DFT results

Crystal & Space group & Theory & E_f [eV per atom] \\
\hline
InTaS₄ & P2₁ & r2SCAN+rVV10 & -0.62 \\
Co₃Pt & Pmm2 & r2SCAN & -0.05 \\